Relaxed structures from a DFT study of an O vacancy near the interface of HfSiO4 on Si(001)

They can include metastable forms and reference structures, such as a clean host or a free molecule. Learned potentials proposed many of the starting structures, and made any amorphous part.

A periodic cell (H4Hf19O87Si123, charge +2), relaxed in HSE06:
233
Lattice="10.8885 0 0 0 10.8885 0 -1.2979 0.0441 32.6726" pbc="T T T"
O 9.281 1.404 0.11
O 1.211 4.006 0.115
O 3.642 6.822 0.154
Si 4.859 5.767 0.482
Si 8.129 2.457 0.628
Si 0.178 5.206 0.567
Si 10.398 0.343 0.703
Si 2.558 7.916 0.711
Si 7.452 8.668 0.733
Si 5.7 10.306 0.663
Si 2.276 2.927 0.783
Si 9.303 4.135 1.796
Si 6.473 6.863 1.846
Si 6.552 1.272 1.895
Si 3.867 4.154 1.941
Si 3.825 9.532 1.887
Si 9.231 9.595 1.94
Si 1.051 1.436 2.074
Si 1.105 6.75 2.082
Si 7.896 5.48 3.144
Si 5.209 2.708 3.217
Si 2.47 0.012 3.264
Si 10.585 2.833 3.344
Si 5.122 8.144 3.309
Si 10.581 8.188 3.273
Si 7.912 0.03 3.366
Si 2.52 5.446 3.403
Si 3.822 1.385 4.614
Si 6.576 4.097 4.563
Si 9.212 6.817 4.601
Si 1.1 9.537 4.617
Si 6.511 9.526 4.65
Si 9.258 1.426 4.683
Si 1.096 4.113 4.708
Si 3.831 6.83 4.737
Si 5.163 0.022 5.991
Si 10.641 0.031 5.979
Si 2.457 2.716 6.008
Si 7.894 2.774 6.007
Si 5.226 5.437 5.988
Si 10.595 5.491 5.993
Si 2.441 8.202 6.026
Si 7.875 8.163 5.995
Si 6.533 1.389 7.335
Si 3.834 4.092 7.332
Si 9.262 9.547 7.314
Si 1.101 1.362 7.378
Si 9.261 4.119 7.373
Si 1.069 6.837 7.353
Si 6.546 6.801 7.385
Si 3.81 9.56 7.378
Si 2.454 0.017 8.749
Si 7.897 0.013 8.669
Si -0.267 2.74 8.719
Si 5.187 2.745 8.695
Si 2.455 5.461 8.668
Si -0.279 8.2 8.695
Si 5.17 8.177 8.725
Si 7.909 5.458 8.751
Si 3.847 1.396 10.059
Si 9.231 1.367 10.051
Si 1.123 4.108 10.054
Si 6.528 4.087 10.089
Si 3.785 6.809 10.065
Si 9.272 6.849 10.073
Si 1.078 9.524 10.081
Si 6.561 9.546 10.062
Si 5.202 0.031 11.406
Si 7.868 2.697 11.441
Si 2.513 2.768 11.409
Si -0.235 5.488 11.393
Si 5.154 5.462 11.423
Si 2.432 8.159 11.447
Si 7.909 8.187 11.444
Si -0.304 10.888 11.398
Si 1.124 1.361 12.65
Si 9.268 4.115 12.68
Si 3.844 9.547 12.729
Si 3.848 4.109 12.844
Si 1.084 6.803 12.848
Si 6.509 6.827 12.77
Si 9.254 9.55 12.826
Si 6.506 1.347 12.862
Si -0.196 2.758 13.932
Si 7.862 5.402 14.047
Si 2.449 10.896 14.027
Si 5.187 8.242 14.143
Si 2.489 5.469 14.21
Si -0.302 8.168 14.199
Si 7.865 10.857 14.221
Si 5.166 2.728 14.254
Si 9.346 1.446 15.276
Si 1.087 4.036 15.434
Si 9.087 6.821 15.447
Si 3.677 1.35 15.511
Si 3.893 6.854 15.545
Si 1.177 9.539 15.466
Si 6.612 4.074 15.569
Si 6.531 9.486 15.691
Si -0.107 0.211 16.612
Si -0.492 5.294 16.567
Si 8.374 2.976 16.743
Si 5.646 5.864 16.727
Si 4.902 10.763 16.837
Si 2.049 2.434 16.886
Si 7.317 7.55 16.898
Si 2.792 8.473 16.86
O 9.388 4.186 17.252
O 0.906 1.298 17.398
O 3.884 9.601 17.619
H 9.989 10.383 17.645
O 0.308 6.203 17.669
O 5.342 0.817 18.122
O 8.213 2.033 18.051
H 5.255 5.523 18.121
O 2.454 2.91 18.393
O 2.237 8.076 18.385
O 7.571 7.59 18.541
Hf 0.541 7.175 19.29
Si 4.77 1 19.604
O 3.177 0.556 19.706
O -0.163 0.486 19.812
Hf 9.002 1.783 19.813
O 9.88 8.601 19.782
Hf 3.18 9.345 19.876
Hf 1.528 2.054 19.95
O 9.748 5.915 19.964
O 7.945 0.124 20.078
O -0.126 3.263 20.074
O 5.072 2.448 20.221
O 8.33 3.605 20.34
O 4.228 5.051 20.342
O 1.267 9.205 20.328
O 1.781 6.19 20.393
Hf 8.199 7.294 20.365
Si -0.225 9.875 20.483
O 5.385 10.607 20.472
Si 9.683 4.401 20.641
O 3.96 7.717 20.756
Si 4.206 3.578 21.029
Si 3.277 6.2 20.984
O 2.68 3.112 21.12
Si 6.896 10.526 21.163
O 7.16 6.077 21.534
O 7.171 8.942 21.544
O 1.385 0.926 21.916
O 9.36 1.682 22.021
O -0.68 9.94 22.023
O 3.241 9.801 22.075
O 9.889 4.717 22.219
O 9.299 7.391 22.334
O 6.959 0.648 22.424
O 4.903 3.815 22.506
O 3.274 6.175 22.58
Si 2.65 0.294 22.776
O 3.767 1.376 23.046
Si 8.046 1.741 23.018
Si 9.658 6.013 23.15
Hf 3.872 8.027 23.127
O 7.427 3.196 23.226
Hf 6.527 4.996 23.213
Hf -0.229 0.436 23.276
Hf 7.481 7.917 23.354
O 5.72 7.004 23.482
O 8.239 5.973 24.021
O 0.092 6.105 24.024
O 2.08 7.99 24.105
O 1.775 10.822 24.109
O 8.845 1.084 24.285
Hf 4.485 2.756 24.281
O 4.627 9.144 24.588
O 7.671 9.27 24.656
O 5.785 1.449 24.92
Si 1.253 6.79 24.896
O -0.433 10.107 24.898
O 5.596 4.465 25.106
O 2.358 5.71 25.33
O 2.901 3.159 25.384
Hf 1.433 9.428 25.726
Hf 8.716 10.466 25.815
O 0.604 7.661 26.074
Si 4.607 9.223 26.205
Si 2.419 4.412 26.285
Si 5.81 1.137 26.496
O 3.11 8.926 26.663
O 4.931 10.717 26.768
O 5.652 8.174 26.895
O 7.323 0.764 26.975
O 9.767 1.162 26.988
O 0.959 4.303 26.989
O 5.375 2.523 27.177
Hf 5.599 4.453 27.218
O 1.109 10.574 27.297
O 8.903 9.283 27.382
O 3.495 4.65 27.492
O 7.518 4.645 27.744
Si 0.146 0.771 27.873
O 1.082 2.026 28.388
Si 5.728 7.745 28.477
O 5.093 6.241 28.598
Hf 8.336 1.115 28.739
Hf 0.497 4.096 28.832
O 9.468 3.162 28.926
O 7.311 7.744 28.904
Si 8.433 8.925 28.887
Si 8.52 4.535 29.008
O 3.559 0.992 29.052
O -1.07 5.558 29.096
O -0.629 0.339 29.251
O 4.855 8.756 29.356
O 5.153 3.878 29.54
O 7.815 10.276 29.514
Si 2.28 1.775 29.564
O 7.006 2.085 29.718
Hf 3.592 5.135 29.727
O 1.458 5.74 29.72
O -1.095 8.505 29.761
O 2.322 3.385 29.869
O 1.825 9.055 29.939
Hf 3.506 10.052 29.938
O 7.611 4.52 30.346
Si 6.42 3.393 30.44
Hf -0.08 6.905 30.494
O 1.62 0.752 30.63
Hf 0.262 10.101 30.724
O 3.953 5.408 31.602
O 4.033 10.472 31.745
O -1.198 6.068 31.811
O 6.061 3.119 31.978
O 0.446 8.316 31.964
H 6.515 8.376 31.998
O -0.935 10.731 32.116
H 1.65 2.283 32.336

A periodic cell (H8Hf38O175Si246, charge +2), relaxed in HSE06:
467
Lattice="10.8885 10.8885 0 -10.8885 10.8885 0 -1.2979 0.0441 32.6726" pbc="T T T"
O 1.198 3.951 0.084
O 3.596 6.817 0.121
O 9.233 12.316 0.139
O 1.189 14.829 0.083
O 3.586 17.705 0.071
O -1.641 12.319 0.167
Si 0.221 5.211 0.499
Si 4.808 5.767 0.518
Si -5.267 10.246 0.458
Si 5.619 10.237 0.458
Si 0.23 16.106 0.483
Si 4.809 16.659 0.458
Si -3.465 8.661 0.638
Si 7.419 8.652 0.644
Si 8.079 13.371 0.624
Si -0.54 11.239 0.725
Si 10.332 11.232 0.69
Si -2.785 13.375 0.679
Si 2.538 18.809 0.721
Si 2.269 2.894 0.765
Si 2.54 7.916 0.758
Si 2.265 13.775 0.755
Si -1.59 4.168 1.731
Si -4.444 6.878 1.794
Si 6.451 6.88 1.824
Si -7.054 9.525 1.85
Si -4.409 12.118 1.79
Si 6.476 12.118 1.775
Si -1.568 15.069 1.756
Si 3.826 4.143 1.947
Si 3.838 9.528 1.866
Si -1.707 9.575 1.899
Si 9.179 9.576 1.894
Si 3.835 15.035 1.91
Si 1.03 1.41 2.04
Si 1.093 6.717 2.085
Si 1.041 12.31 2.066
Si 1.1 17.615 2.066
Si -3.005 5.495 3.092
Si -2.996 16.386 3.112
Si -0.331 8.183 3.235
Si -8.42 10.89 3.228
Si 2.474 10.893 3.242
Si -5.691 13.573 3.173
Si 5.195 13.577 3.156
Si -0.328 19.073 3.227
Si -0.319 2.845 3.287
Si -5.765 8.157 3.28
Si 5.125 8.161 3.299
Si -3.031 10.917 3.299
Si 7.855 10.921 3.292
Si -0.305 13.746 3.308
Si 2.5 5.433 3.415
Si 2.509 16.323 3.39
Si -4.318 14.98 4.507
Si 6.567 14.98 4.496
Si -1.696 6.822 4.564
Si -4.388 9.534 4.622
Si 1.087 9.533 4.573
Si 6.504 9.542 4.63
Si -7.079 12.273 4.581
Si -1.659 12.322 4.609
Si 3.816 12.282 4.581
Si 9.225 12.32 4.607
Si -1.687 17.718 4.573
Si 1.087 20.42 4.57
Si 1.071 4.101 4.688
Si 3.826 6.836 4.71
Si 1.089 15.003 4.693
Si 3.828 17.722 4.697
Si -0.264 0.043 5.917
Si -5.659 5.438 5.939
Si -0.262 10.932 5.917
Si -5.659 16.327 5.946
Si 2.451 2.718 5.979
Si -3.003 2.784 5.957
Si -0.309 5.501 5.96
Si -3.016 8.175 5.961
Si 2.432 8.213 5.992
Si 7.876 8.181 5.969
Si -5.733 10.92 5.961
Si 5.157 10.928 5.966
Si 2.459 13.611 5.983
Si -2.998 13.671 5.96
Si -0.299 16.395 5.964
Si 2.435 19.097 5.986
Si -1.639 4.131 7.33
Si -4.343 6.809 7.337
Si 1.063 6.849 7.314
Si -7.085 9.569 7.338
Si -1.625 9.561 7.266
Si 3.801 9.577 7.34
Si 9.266 9.565 7.278
Si -9.801 12.256 7.331
Si -4.355 12.29 7.294
Si 1.091 12.257 7.329
Si 6.53 12.296 7.301
Si -7.055 14.992 7.291
Si -1.631 15.017 7.329
Si 3.839 14.994 7.294
Si -4.343 17.699 7.343
Si 1.07 17.738 7.321
Si 2.461 5.484 8.627
Si -2.981 10.917 8.628
Si 7.903 10.923 8.635
Si 2.465 16.367 8.634
Si -0.266 2.761 8.675
Si -2.979 5.479 8.713
Si -5.711 8.191 8.68
Si -0.276 8.224 8.656
Si 5.172 8.196 8.68
Si -8.435 10.922 8.706
Si 2.45 10.926 8.712
Si -0.262 13.645 8.675
Si -5.697 13.65 8.654
Si 5.19 13.656 8.667
Si -2.975 16.362 8.711
Si -0.271 19.111 8.663
Si -1.651 1.395 10.01
Si 1.129 4.133 10.006
Si -7.089 6.83 10.024
Si 3.791 6.835 10.024
Si -1.613 6.875 10.029
Si -9.799 9.549 10.043
Si 1.081 9.547 10.042
Si -4.321 9.566 10.015
Si 6.562 9.565 10.019
Si -7.04 12.304 10.013
Si -1.641 12.269 10.007
Si 3.842 12.307 10.023
Si -4.352 14.991 10.044
Si 1.134 15.007 10.012
Si -1.609 17.753 10.031
Si -4.356 4.116 10.052
Si -0.222 5.52 11.348
Si -0.221 16.391 11.347
Si -3.01 2.733 11.4
Si -5.722 5.491 11.395
Si -8.428 8.192 11.403
Si -2.966 8.222 11.405
Si 2.443 8.193 11.407
Si -11.171 10.928 11.355
Si -5.676 10.946 11.362
Si -0.278 10.922 11.371
Si 5.207 10.947 11.366
Si -3.009 13.596 11.388
Si -8.361 13.691 11.361
Si 2.519 13.679 11.389
Si -5.718 16.376 11.374
Si -2.97 19.098 11.401
Si -1.609 4.153 12.632
Si -9.748 12.299 12.61
Si -1.6 14.998 12.619
Si -4.366 6.869 12.729
Si -7.028 9.586 12.694
Si 3.848 9.583 12.692
Si 1.151 12.269 12.652
Si -4.36 17.728 12.726
Si 1.098 6.838 12.802
Si -1.62 9.592 12.785
Si -4.37 12.262 12.82
Si 6.512 12.279 12.812
Si -7.019 15.029 12.795
Si 3.865 15.023 12.818
Si 1.117 17.714 12.779
Si -1.619 20.477 12.763
Si -0.18 2.809 13.894
Si -0.197 13.66 13.917
Si -3.001 5.452 13.998
Si 2.503 10.94 14.047
Si -8.406 10.964 13.987
Si -2.995 16.28 13.98
Si -5.679 8.285 14.111
Si 5.194 8.264 14.079
Si -0.257 19.098 14.103
Si 2.515 5.504 14.158
Si -0.271 8.226 14.15
Si -3.009 10.894 14.192
Si 7.888 10.91 14.153
Si 5.187 13.647 14.24
Si -5.695 13.66 14.214
Si 2.505 16.394 14.173
Si -1.535 1.498 15.23
Si -1.543 12.353 15.283
Si -1.725 17.713 15.309
Si 1.102 4.1 15.387
Si -1.781 6.891 15.379
Si -9.701 9.597 15.377
Si 1.204 9.571 15.445
Si 1.108 14.948 15.384
Si -4.244 4.127 15.521
Si -6.982 6.904 15.5
Si 3.907 6.886 15.497
Si -7.182 12.313 15.486
Si -4.227 14.971 15.544
Si 6.546 9.535 15.58
Si 3.735 12.286 15.561
Si -4.336 9.531 15.667
Si -0.449 5.406 16.516
Si -10.983 11.143 16.547
Si -0.457 16.211 16.524
Si -0.094 11.118 16.6
Si -5.193 16.801 16.639
Si -2.455 3.069 16.702
Si -5.224 5.912 16.675
Si -3.496 18.477 16.666
Si 2.819 8.497 16.839
Si -8.082 8.563 16.774
Si -5.951 10.844 16.819
Si -2.478 13.879 16.794
Si -3.534 7.584 16.862
Si 4.967 10.764 16.863
Si -8.84 13.386 16.852
Si 2.047 13.371 16.878
O -1.457 4.292 17.18
O -1.485 15.132 17.215
O -9.955 12.217 17.314
O 0.894 12.242 17.336
O 3.941 9.594 17.541
O -6.998 9.686 17.53
O 0.321 6.325 17.614
H -0.863 10.393 17.64
O 0.351 17.115 17.619
H -0.876 21.31 17.582
O -2.575 2.179 18.035
H -5.613 5.543 18.059
O -5.504 11.749 18.127
O -2.634 13 18.134
H -5.53 16.521 18.064
O 5.499 11.514 18.21
O -8.699 8.188 18.255
O -3.108 18.535 18.262
O 2.278 8.119 18.352
O -8.484 13.894 18.357
O 2.394 13.907 18.363
O -3.244 7.574 18.486
Hf 0.706 18.056 19.238
Hf 0.616 7.198 19.308
O 2.635 11.286 19.605
O -7.696 11.566 19.645
Si -6.064 11.917 19.624
O -0.891 19.605 19.635
Si 5.847 11.889 19.726
O -1.001 8.596 19.776
Hf -7.594 9.412 19.83
O -11.117 11.443 19.784
Hf -1.926 1.909 19.87
Hf 3.162 9.472 19.853
O -0.313 11.342 19.899
Hf 1.582 12.93 19.923
O -1.028 5.961 20.012
O 7.39 11.668 20.045
Hf -2.028 12.665 19.989
Hf -9.305 13.022 19.958
O -1.023 16.812 19.952
O -6.696 7.713 20.116
O -0.142 14.122 20.137
Hf -2.438 18.41 20.064
O -0.061 3.322 20.165
O 5.333 13.369 20.154
O 1.89 6.098 20.274
Hf -2.629 7.354 20.338
O 1.237 9.076 20.329
O -9.545 9.259 20.264
O -5.757 13.347 20.301
O 4.407 15.901 20.265
O 2.013 17.1 20.267
O -2.488 3.75 20.41
O -3.391 11.35 20.358
Si -0.11 20.841 20.436
Si -0.208 9.836 20.525
O -5.669 10.54 20.47
O -2.571 14.615 20.476
O -6.5 15.97 20.482
Si -1.097 4.482 20.727
O 5.098 10.762 20.718
Si -1.136 15.306 20.668
Si 3.57 17.216 20.732
O 3.935 7.749 20.836
Si 4.374 14.427 20.932
Si 3.324 6.227 20.991
O 7.053 8.284 21.108
O 2.886 13.879 21.065
O -8.143 14.046 21.148
Si -6.602 14.483 21.12
O -3.275 9.028 21.295
Si -4.26 10.391 21.465
O -3.835 6.253 21.638
O -9.546 11.792 21.856
O -0.658 20.784 21.949
O -1.624 1.632 22.039
O -7.727 9.721 22.028
O 3.022 9.736 22.103
O -0.529 9.92 22.105
O 1.415 11.974 22.085
O -1.567 12.55 22.157
O -0.893 15.658 22.248
O -1.779 18.189 22.185
O -0.904 4.78 22.306
O -7.249 6.528 22.314
O -1.597 7.386 22.377
Si 5.421 10.865 22.352
O 4.947 14.66 22.489
O 3.185 6.18 22.59
O -5.158 9.249 22.61
O 6.749 11.711 22.602
Si -8.294 11.109 22.681
O -3.998 11.467 22.709
O -5.967 14.656 22.658
Si 2.615 11.142 22.795
O 4.127 11.844 22.913
O -7.145 12.177 22.945
O 5.496 9.387 22.973
Si 8.005 12.651 23.094
Si -1.308 16.942 23.123
Hf -3.666 18.89 23.071
Hf -4.344 5.1 23.25
Si -1.259 6.056 23.249
Hf -3.537 8.03 23.209
Hf 3.798 7.995 23.162
Si -2.859 12.526 23.177
Hf -6.77 8.18 23.308
Hf -11.142 11.236 23.277
O -3.443 3.236 23.361
O 5.657 6.774 23.44
Hf -0.182 11.306 23.37
O -3.49 13.972 23.518
Hf -4.463 15.71 23.729
O -5.159 6.968 23.885
O -2.773 16.809 23.883
O -2.689 5.941 24.046
O -8.831 7.959 24.008
O 1.887 7.959 24.011
O -9.118 10.836 24.059
O -0.111 17.209 24.137
O 1.916 10.94 24.234
O -0.056 6.121 24.295
O 8.836 11.87 24.287
Hf -6.555 13.447 24.291
Hf 4.586 13.703 24.286
O -1.982 11.858 24.397
O 7.803 9.168 24.501
O -3.055 9.142 24.687
Si 1.246 17.711 24.847
O -0.324 20.886 24.896
Si 1.24 6.784 24.953
O -0.234 10.036 24.987
O 5.676 12.245 24.961
O 3.868 8.907 25.131
O -5.374 12.171 25.109
O -6.943 9.185 25.154
O 5.555 15.237 25.163
O 2.267 16.493 25.164
O 2.373 5.674 25.322
O 2.931 14.001 25.288
O -8.051 13.989 25.422
O -5.368 15.191 25.363
Hf -9.17 9.403 25.717
Hf 1.709 9.396 25.796
Hf -2.031 10.299 25.845
Hf 8.784 10.283 25.753
Si 2.427 15.26 26.198
O 0.889 18.563 26.171
Si 2.421 4.396 26.311
O 0.895 7.664 26.257
Si 5.847 11.934 26.525
Si 4.47 9.127 26.622
Si -6.418 9.195 26.696
Si -5.04 11.915 26.652
O 5.011 10.622 26.847
O -1.13 1.137 26.928
O 7.375 11.538 26.898
O -3.48 11.556 26.923
O 0.964 4.3 27.017
O -1.099 12.025 27.001
O 0.996 15.11 26.951
O 5.584 8.04 27.066
O -5.333 8.052 27.056
O -5.822 10.616 27.14
O -9.721 10.686 27.112
O 5.482 13.315 27.245
Hf -5.255 4.364 27.286
O 1.124 10.55 27.302
O -2.006 20.001 27.345
O -1.946 9.148 27.446
O -5.343 13.279 27.419
O 3.519 15.503 27.401
O -7.815 9.076 27.48
O 3.123 9.087 27.504
Hf -5.272 15.206 27.475
O -7.391 15.454 27.538
O -3.332 4.644 27.755
Si -10.733 11.655 27.785
O -3.328 15.545 27.81
Si 0.156 11.62 27.88
O -9.828 12.887 28.411
O 1.097 12.864 28.404
Si -5.151 7.598 28.627
O -5.751 6.086 28.68
Si 5.737 7.607 28.65
Hf 8.359 11.942 28.661
Hf -2.535 11.961 28.716
Hf 0.552 14.937 28.807
O -5.789 16.998 28.753
O -1.389 3.153 28.907
Hf 0.518 4.06 28.857
Si -2.472 8.866 28.938
O -1.364 14.052 28.927
Si -2.461 19.726 28.868
Si -2.31 4.542 29.008
O -3.569 7.659 28.998
O 3.527 11.703 29.021
Si -2.28 15.441 29.043
O -3.56 18.525 28.987
O -0.998 5.554 29.105
O -11.513 11.134 29.137
O -7.429 11.706 29.05
O -0.964 16.446 29.084
O -0.65 11.188 29.248
O 7.812 10.218 29.431
O -3.111 10.242 29.483
O 5.195 14.648 29.507
O -6.057 8.521 29.564
O 4.868 8.577 29.57
Si -8.649 12.549 29.588
Si 2.302 12.544 29.556
O -5.676 14.678 29.605
O 1.549 5.676 29.726
Hf -7.578 9.767 29.706
Hf 3.304 9.772 29.699
O 7.096 12.917 29.734
Hf 3.616 15.906 29.744
O 1.572 16.56 29.66
Hf 3.573 5.017 29.818
O -3.76 12.948 29.823
O -1.124 19.349 29.776
O -1.149 8.49 29.864
O 1.578 8.75 29.947
O -9.308 8.769 29.924
O -8.545 14.153 29.932
O 2.383 14.155 29.88
O -3.24 4.493 30.338
Si -4.407 3.337 30.417
O -3.197 15.409 30.385
Hf 0.13 17.876 30.421
Hf 0.104 6.998 30.456
Si -4.37 14.26 30.499
O -9.37 11.525 30.618
O 1.591 11.495 30.575
Hf -10.754 10.07 30.732
Hf 0.168 10.072 30.774
O -7.049 10.261 31.572
O 3.84 10.251 31.575
O 3.944 16.242 31.608
O 3.935 5.337 31.672
O -0.986 16.973 31.742
O -1.018 6.09 31.766
H -4.335 8.311 31.941
H 6.547 8.29 31.95
O 6.053 14.009 31.945
O -11.975 10.771 32.037
O -4.808 14.057 32.02
O 0.378 19.291 32.049
O 0.384 8.393 32.082
O -1.03 10.786 32.093
H -9.21 13.138 32.339
H 1.649 13.118 32.319
